Calculated properties

With DFT-r2SCAN, we obtain for monoclinic Cd2Zn4S3Te2Se (Cm) a crystal density of 5.103 g/cm^3, a mean nearest-neighbor separation of 2.453 Å, an a-axis length of 13.72 Å, a length of lattice vector b of 4.123 Å, a cell parameter along the c axis of 11.70 Å and a conventional unit cell angle β of 115.7 °.
With DFT-PBEsol, we obtain for tetragonal CuAgI2 (P-4m2) a crystal density of 5.952 g/cm^3, a mean nearest-neighbor separation of 2.636 Å, an average distance between Cu and its 4 nearest neighbours of 2.588 Å and an average distance between Ag and its 4 nearest neighbours of 2.781 Å.
With DFT-PBEsol, we obtain for trigonal Hf2ZrW3N6 (P3) a crystal density of 13.24 g/cm^3, a mean nearest-neighbor separation of 2.109 Å, an a-axis length of 5.192 Å, a cell parameter along the c axis of 5.821 Å, an average distance between Zr and its 3 nearest neighbours of 2.111 Å and an average distance between Hf and its 3 nearest neighbours of 2.142 Å.
Calculations on rhombohedral Au9Cd3Sn2Pb (R3) with DFT-PBEsol yield a crystal density of 13.50 g/cm^3, a mean nearest-neighbor separation of 2.771 Å, an a-axis length of 7.954 Å, a cell parameter along the c axis of 17.20 Å, an average distance between Pb and its 11 nearest neighbours of 3.119 Å and an average distance between Sn and its 11 nearest neighbours of 3.082 Å.